DFT results

LAK + Boltzmann transport with a constant mean free path run on Al₂CuIr (space group Cmme, #67), r2SCAN structure, axes a < c < b (remark: the same calculation in r2SCAN missed its lab check; a component's sign depends on the scattering that is assumed; so anisotropic that a polycrystal's value can lie far from the mean) finished: 295 K ordinary Hall coeff. (low field, B along a, − for electrons, + for holes) = 17.7 ×10⁻¹⁰ m³/C, normal Hall coefficient at 295 K (low field along b, negative for n-type conduction) = 10.9 ×10⁻¹⁰ m³/C, ordinary Hall coefficient R0 in the low-field limit (T = 295 K, H ∥ c, negative for electrons) = -25.2 ×10⁻¹⁰ m³/C, ordinary ⟨RH⟩ (295 K, B → 0, orientation average) = 1.14 ×10⁻¹⁰ m³/C
r²SCAN + spin-orbit coupling + Boltzmann transport with a constant mean free path run on Ru₂MgSc₃ (space group P4/mmm, #123), r2SCAN structure (remark: the same calculation in r2SCAN missed its lab check) finished: 295 K ordinary Hall coeff. (low field, B along a, − for electrons, + for holes) = 4.43 ×10⁻¹⁰ m³/C, ordinary Hall coefficient R0 in the low-field limit (T = 295 K, H ∥ c, negative for electrons) = 0.044 ×10⁻¹⁰ m³/C, ordinary ⟨RH⟩ (295 K, B → 0, orientation average) = 2.97 ×10⁻¹⁰ m³/C
PBEsol + Boltzmann transport with a constant mean free path run on Ag₄Lu (space group I4/m, #87), r2SCAN structure (remark: the same calculation in r2SCAN missed its lab check; a component's sign depends on the scattering that is assumed) finished: 295 K ordinary Hall coeff. (low field, B along a, − for electrons, + for holes) = 2.99 ×10⁻¹⁰ m³/C, ordinary Hall coefficient R0 in the low-field limit (T = 295 K, H ∥ c, negative for electrons) = 0.183 ×10⁻¹⁰ m³/C, ordinary ⟨RH⟩ (295 K, B → 0, orientation average) = 2.05 ×10⁻¹⁰ m³/C
r²SCAN + spin-orbit coupling + Boltzmann transport with a constant mean free path run on In₂RhBa (space group Cmcm, #63), r2SCAN structure, axes a < c < b (remark: the same calculation in r2SCAN missed its lab check) finished: 295 K ordinary Hall coeff. (low field, B along a, − for electrons, + for holes) = -3.23 ×10⁻¹⁰ m³/C, normal Hall coefficient at 295 K (low field along b, negative for n-type conduction) = 3.17 ×10⁻¹⁰ m³/C, ordinary Hall coefficient R0 in the low-field limit (T = 295 K, H ∥ c, negative for electrons) = 2.77 ×10⁻¹⁰ m³/C, ordinary ⟨RH⟩ (295 K, B → 0, orientation average) = 0.905 ×10⁻¹⁰ m³/C
r²SCAN + spin-orbit coupling + Boltzmann transport with a constant mean free path run on Pd3In (space group Pm-3m), r2SCAN structure (remark: the same calculation in r2SCAN missed its lab check; the mean Hall coefficient's sign depends on the scattering that is assumed) finished: weak-field ordinary Hall coefficient at 295 K = 0.620 ×10⁻¹⁰ m³/C
r²SCAN + spin-orbit coupling + Boltzmann transport with a constant relaxation time run on AlNiHf (space group P6̄2m, #189), r2SCAN structure (remark: the same calculation in r2SCAN missed its lab check on Hall coefficients for a constant mean free path; so anisotropic that a polycrystal's value can lie far from the mean) finished: 295 K ordinary Hall coeff. (low field, B along a, − for electrons, + for holes) = 0.501 ×10⁻¹⁰ m³/C, ordinary Hall coefficient R0 in the low-field limit (T = 295 K, H ∥ c, negative for electrons) = 41.2 ×10⁻¹⁰ m³/C, ordinary ⟨RH⟩ (295 K, B → 0, orientation average) = 14.1 ×10⁻¹⁰ m³/C
r²SCAN + spin-orbit coupling + Boltzmann transport with a constant relaxation time run on Ir₃Y₅ (space group P6₃/mcm, #193), r2SCAN structure (remark: the same calculation in r2SCAN missed its lab check on Hall coefficients for a constant mean free path; the structure isn't fully relaxed; the mean Hall coefficient's sign depends on the scattering that is assumed) finished: 295 K ordinary Hall coeff. (low field, B along a, − for electrons, + for holes) = 4.69 ×10⁻¹⁰ m³/C, ordinary Hall coefficient R0 in the low-field limit (T = 295 K, H ∥ c, negative for electrons) = 3.00 ×10⁻¹⁰ m³/C, ordinary ⟨RH⟩ (295 K, B → 0, orientation average) = 4.12 ×10⁻¹⁰ m³/C
r²SCAN + Boltzmann transport with a constant relaxation time run on Ga₂NiSc (space group Cmcm, #63), r2SCAN structure, axes a < c < b (remark: this method missed its lab check on Hall coefficients for a constant mean free path) finished: 295 K ordinary Hall coeff. (low field, B along a, − for electrons, + for holes) = 0.510 ×10⁻¹⁰ m³/C, normal Hall coefficient at 295 K (low field along b, negative for n-type conduction) = 4.94 ×10⁻¹⁰ m³/C, ordinary Hall coefficient R0 in the low-field limit (T = 295 K, H ∥ c, negative for electrons) = 3.47 ×10⁻¹⁰ m³/C, ordinary ⟨RH⟩ (295 K, B → 0, orientation average) = 2.97 ×10⁻¹⁰ m³/C
LAK + Boltzmann transport with a constant relaxation time run on TiRuSi (space group Pnma), r2SCAN structure, axes b < a < c (remark: the same calculation in r2SCAN missed its lab check on Hall coefficients for a constant mean free path; the mean Hall coefficient's sign depends on the scattering that is assumed) finished: 295 K ordinary Hall coeff. (low field, B along a, − for electrons, + for holes) = 29.8 ×10⁻¹⁰ m³/C, normal Hall coefficient at 295 K (low field along b, negative for n-type conduction) = -4.67 ×10⁻¹⁰ m³/C, ordinary Hall coefficient R0 in the low-field limit (T = 295 K, H ∥ c, negative for electrons) = 0.230 ×10⁻¹⁰ m³/C, ordinary ⟨RH⟩ (295 K, B → 0, orientation average) = 8.47 ×10⁻¹⁰ m³/C
r²SCAN + Boltzmann transport with a constant mean free path run on RhScGe (space group Pnma, #62), r2SCAN structure, axes b < a < c (remark: this method missed its lab check; the mean Hall coefficient's sign depends on the scattering that is assumed; the bands' parts of the mean Hall coefficient nearly cancel, so unequal scattering could change even its sign) finished: 295 K ordinary Hall coeff. (low field, B along a, − for electrons, + for holes) = 4.09 ×10⁻¹⁰ m³/C, normal Hall coefficient at 295 K (low field along b, negative for n-type conduction) = 2.40 ×10⁻¹⁰ m³/C, ordinary Hall coefficient R0 in the low-field limit (T = 295 K, H ∥ c, negative for electrons) = -6.82 ×10⁻¹⁰ m³/C, ordinary ⟨RH⟩ (295 K, B → 0, orientation average) = -0.110 ×10⁻¹⁰ m³/C
LAK + Boltzmann transport with a constant relaxation time run on CsCl-type PdLu (space group Pm3̄m, #221), r2SCAN structure (remark: the same calculation in r2SCAN missed its lab check on Hall coefficients for a constant mean free path) finished: weak-field ordinary Hall coefficient at 295 K = -0.623 ×10⁻¹⁰ m³/C
r²SCAN + Boltzmann transport with a constant mean free path run on LaNi2Si2 (space group I4/mmm), r2SCAN structure (remark: this method missed its lab check; the bands' parts of the mean Hall coefficient nearly cancel, so unequal scattering could change even its sign) finished: 295 K ordinary Hall coeff. (low field, B along a, − for electrons, + for holes) = 1.64 ×10⁻¹⁰ m³/C, ordinary Hall coefficient R0 in the low-field limit (T = 295 K, H ∥ c, negative for electrons) = -1.38 ×10⁻¹⁰ m³/C, ordinary ⟨RH⟩ (295 K, B → 0, orientation average) = 0.631 ×10⁻¹⁰ m³/C
HSE06 + Boltzmann transport with a constant relaxation time run on Zn₇Ru₉Sb₈ (space group Fm3̄m, #225), r2SCAN structure (remark: the same calculation in r2SCAN missed its lab check on Hall coefficients for a constant mean free path; the mean Hall coefficient's sign depends on the scattering that is assumed) finished: weak-field ordinary Hall coefficient at 295 K = -4.45 ×10⁻¹⁰ m³/C
PBEsol + Boltzmann transport with a constant relaxation time run on La2Rh2In (space group P4/mbm), r2SCAN structure (remark: the same calculation in r2SCAN missed its lab check on Hall coefficients for a constant mean free path) finished: 295 K ordinary Hall coeff. (low field, B along a, − for electrons, + for holes) = -7.26 ×10⁻¹⁰ m³/C, ordinary Hall coefficient R0 in the low-field limit (T = 295 K, H ∥ c, negative for electrons) = -17.2 ×10⁻¹⁰ m³/C, ordinary ⟨RH⟩ (295 K, B → 0, orientation average) = -10.6 ×10⁻¹⁰ m³/C
r²SCAN + Boltzmann transport with a constant relaxation time run on V₃B₂ (space group P4/mbm, #127), r2SCAN structure (remark: this method missed its lab check on Hall coefficients for a constant mean free path) finished: 295 K ordinary Hall coeff. (low field, B along a, − for electrons, + for holes) = 1.91 ×10⁻¹⁰ m³/C, ordinary Hall coefficient R0 in the low-field limit (T = 295 K, H ∥ c, negative for electrons) = 3.16 ×10⁻¹⁰ m³/C, ordinary ⟨RH⟩ (295 K, B → 0, orientation average) = 2.33 ×10⁻¹⁰ m³/C
PBEsol + Boltzmann transport with electron-phonon scattering run on L21 AlTiCu₂ (remark: the same calculation in r2SCAN missed its lab check on Hall coefficients for a constant mean free path) finished: weak-field ordinary Hall coefficient at 295 K = -2.06 ×10⁻¹⁰ m³/C, μ_Hall (T = 295 K, e-ph scattering only) = 13 cm2/V·s
r²SCAN + spin-orbit coupling + Boltzmann transport with a constant relaxation time run on yttrium tetraboride (space group P4/mbm, #127), r2SCAN structure (remark: the same calculation in r2SCAN missed its lab check on Hall coefficients for a constant mean free path; so anisotropic that a polycrystal's value can lie far from the mean) finished: 295 K ordinary Hall coeff. (low field, B along a, − for electrons, + for holes) = -3.47 ×10⁻¹⁰ m³/C, ordinary Hall coefficient R0 in the low-field limit (T = 295 K, H ∥ c, negative for electrons) = -21.3 ×10⁻¹⁰ m³/C, ordinary ⟨RH⟩ (295 K, B → 0, orientation average) = -9.41 ×10⁻¹⁰ m³/C
r²SCAN + spin-orbit coupling + Boltzmann transport with a constant mean free path run on Zn₂Sr (space group Imma, #74), r2SCAN structure, axes a < c < b (remark: the same calculation in r2SCAN missed its lab check; a component's sign depends on the scattering that is assumed) finished: 295 K ordinary Hall coeff. (low field, B along a, − for electrons, + for holes) = -2.29 ×10⁻¹⁰ m³/C, normal Hall coefficient at 295 K (low field along b, negative for n-type conduction) = -0.497 ×10⁻¹⁰ m³/C, ordinary Hall coefficient R0 in the low-field limit (T = 295 K, H ∥ c, negative for electrons) = 2.52 ×10⁻¹⁰ m³/C, ordinary ⟨RH⟩ (295 K, B → 0, orientation average) = -0.089 ×10⁻¹⁰ m³/C
r²SCAN + Boltzmann transport with a constant mean free path run on Ir₃Y₂Si₅ (space group Ibam, #72), r2SCAN structure, axes c < a < b (remark: this method missed its lab check; the bands' parts of the mean Hall coefficient nearly cancel, so unequal scattering could change even its sign) finished: 295 K ordinary Hall coeff. (low field, B along a, − for electrons, + for holes) = 3.53 ×10⁻¹⁰ m³/C, normal Hall coefficient at 295 K (low field along b, negative for n-type conduction) = -2.79 ×10⁻¹⁰ m³/C, ordinary Hall coefficient R0 in the low-field limit (T = 295 K, H ∥ c, negative for electrons) = 2.34 ×10⁻¹⁰ m³/C, ordinary ⟨RH⟩ (295 K, B → 0, orientation average) = 1.03 ×10⁻¹⁰ m³/C
r²SCAN + Boltzmann transport with a constant relaxation time run on Rh₃V (space group Pm3̄m, #221), r2SCAN structure (remark: this method missed its lab check on Hall coefficients for a constant mean free path) finished: weak-field ordinary Hall coefficient at 295 K = 3.08 ×10⁻¹⁰ m³/C
PBEsol + Boltzmann transport with a constant mean free path run on La₃Te₄ (space group I4̄3d, #220), r2SCAN structure (remark: the same calculation in r2SCAN missed its lab check; without dispersion, so weakly bound layers or chains may lie too far apart) finished: weak-field ordinary Hall coefficient at 295 K = -13.3 ×10⁻¹⁰ m³/C
LAK + Boltzmann transport with a constant relaxation time run on Heusler AlScPd₂ (space group Fm3̄m, #225), r2SCAN structure (remark: the same calculation in r2SCAN missed its lab check on Hall coefficients for a constant mean free path; the lattice has imaginary phonons at 295 K in one or more functionals) finished: weak-field ordinary Hall coefficient at 295 K = 0.659 ×10⁻¹⁰ m³/C
PBEsol + Boltzmann transport with a constant relaxation time run on SnGaCa (space group P6₃/mmc, #194), r2SCAN structure (remark: the same calculation in r2SCAN missed its lab check on Hall coefficients for a constant mean free path; a component's sign depends on the scattering that is assumed) finished: 295 K ordinary Hall coeff. (low field, B along a, − for electrons, + for holes) = -7.38 ×10⁻¹⁰ m³/C, ordinary Hall coefficient R0 in the low-field limit (T = 295 K, H ∥ c, negative for electrons) = -8.46 ×10⁻¹⁰ m³/C, ordinary ⟨RH⟩ (295 K, B → 0, orientation average) = -7.74 ×10⁻¹⁰ m³/C
HSE06 + Boltzmann transport with a constant relaxation time run on In₃AgZr₅ (space group P6₃/mcm, #193), r2SCAN structure (remark: the same calculation in r2SCAN missed its lab check on Hall coefficients for a constant mean free path; a component's sign depends on the scattering that is assumed; so anisotropic that a polycrystal's value can lie far from the mean) finished: 295 K ordinary Hall coeff. (low field, B along a, − for electrons, + for holes) = -1.50 ×10⁻¹⁰ m³/C, ordinary Hall coefficient R0 in the low-field limit (T = 295 K, H ∥ c, negative for electrons) = 9.75 ×10⁻¹⁰ m³/C, ordinary ⟨RH⟩ (295 K, B → 0, orientation average) = 2.25 ×10⁻¹⁰ m³/C
LAK + Boltzmann transport with a constant mean free path run on Hg₇Rb₂ (space group P3̄m1, #164), r2SCAN structure (remark: the same calculation in r2SCAN missed its lab check) finished: 295 K ordinary Hall coeff. (low field, B along a, − for electrons, + for holes) = -6.29 ×10⁻¹⁰ m³/C, ordinary Hall coefficient R0 in the low-field limit (T = 295 K, H ∥ c, negative for electrons) = 2.40 ×10⁻¹⁰ m³/C, ordinary ⟨RH⟩ (295 K, B → 0, orientation average) = -3.40 ×10⁻¹⁰ m³/C
r²SCAN + Boltzmann transport with electron-phonon scattering run on delta′-LiAl₃ (space group Pm3̄m, #221) (remark: this method missed its lab check on Hall coefficients for a constant mean free path) finished: weak-field ordinary Hall coefficient at 295 K = 0.199 ×10⁻¹⁰ m³/C, μ_Hall (T = 295 K, e-ph scattering only) = 4.3 cm2/V·s
HSE06 + Boltzmann transport with a constant mean free path run on Rh₃La (space group P6₃/mmc, #194), r2SCAN structure (remark: the same calculation in r2SCAN missed its lab check) finished: 295 K ordinary Hall coeff. (low field, B along a, − for electrons, + for holes) = -1.85 ×10⁻¹⁰ m³/C, ordinary Hall coefficient R0 in the low-field limit (T = 295 K, H ∥ c, negative for electrons) = 2.92 ×10⁻¹⁰ m³/C, ordinary ⟨RH⟩ (295 K, B → 0, orientation average) = -0.262 ×10⁻¹⁰ m³/C
r²SCAN + spin-orbit coupling + Boltzmann transport with a constant relaxation time run on MoP2 (space group Cmc21), r2SCAN structure, axes a < c < b (remark: the same calculation in r2SCAN missed its lab check on Hall coefficients for a constant mean free path; a component's sign depends on the scattering that is assumed; so anisotropic that a polycrystal's value can lie far from the mean) finished: 295 K ordinary Hall coeff. (low field, B along a, − for electrons, + for holes) = -29.6 ×10⁻¹⁰ m³/C, normal Hall coefficient at 295 K (low field along b, negative for n-type conduction) = -7.97 ×10⁻¹⁰ m³/C, ordinary Hall coefficient R0 in the low-field limit (T = 295 K, H ∥ c, negative for electrons) = -29.5 ×10⁻¹⁰ m³/C, ordinary ⟨RH⟩ (295 K, B → 0, orientation average) = -22.4 ×10⁻¹⁰ m³/C
PBEsol + Boltzmann transport with a constant relaxation time run on SrAuIn (space group Pnma), r2SCAN structure, axes b < a < c (remark: the same calculation in r2SCAN missed its lab check on Hall coefficients for a constant mean free path; the mean Hall coefficient's sign depends on the scattering that is assumed) finished: 295 K ordinary Hall coeff. (low field, B along a, − for electrons, + for holes) = 6.48 ×10⁻¹⁰ m³/C, normal Hall coefficient at 295 K (low field along b, negative for n-type conduction) = -3.34 ×10⁻¹⁰ m³/C, ordinary Hall coefficient R0 in the low-field limit (T = 295 K, H ∥ c, negative for electrons) = 3.31 ×10⁻¹⁰ m³/C, ordinary ⟨RH⟩ (295 K, B → 0, orientation average) = 2.15 ×10⁻¹⁰ m³/C
r²SCAN + spin-orbit coupling + Boltzmann transport with a constant relaxation time run on Al₃Pt₂ (space group P3̄m1, #164), r2SCAN structure (remark: the same calculation in r2SCAN missed its lab check on Hall coefficients for a constant mean free path) finished: 295 K ordinary Hall coeff. (low field, B along a, − for electrons, + for holes) = 4.35 ×10⁻¹⁰ m³/C, ordinary Hall coefficient R0 in the low-field limit (T = 295 K, H ∥ c, negative for electrons) = 4.99 ×10⁻¹⁰ m³/C, ordinary ⟨RH⟩ (295 K, B → 0, orientation average) = 4.56 ×10⁻¹⁰ m³/C
r²SCAN + spin-orbit coupling + Boltzmann transport with a constant relaxation time run on BiPb₃Pt (space group P4₂/mnm, #136), r2SCAN structure (remark: the same calculation in r2SCAN missed its lab check on Hall coefficients for a constant mean free path; without dispersion, so weakly bound layers or chains may lie too far apart; the mean Hall coefficient's sign depends on the scattering that is assumed) finished: 295 K ordinary Hall coeff. (low field, B along a, − for electrons, + for holes) = -5.85 ×10⁻¹⁰ m³/C, ordinary Hall coefficient R0 in the low-field limit (T = 295 K, H ∥ c, negative for electrons) = -16.8 ×10⁻¹⁰ m³/C, ordinary ⟨RH⟩ (295 K, B → 0, orientation average) = -9.50 ×10⁻¹⁰ m³/C
PBEsol + Boltzmann transport with a constant mean free path run on Bi₂CuZr₆ (space group P6̄2m, #189), r2SCAN structure (remark: the same calculation in r2SCAN missed its lab check; so anisotropic that a polycrystal's value can lie far from the mean) finished: 295 K ordinary Hall coeff. (low field, B along a, − for electrons, + for holes) = 0.638 ×10⁻¹⁰ m³/C, ordinary Hall coefficient R0 in the low-field limit (T = 295 K, H ∥ c, negative for electrons) = 23.7 ×10⁻¹⁰ m³/C, ordinary ⟨RH⟩ (295 K, B → 0, orientation average) = 8.34 ×10⁻¹⁰ m³/C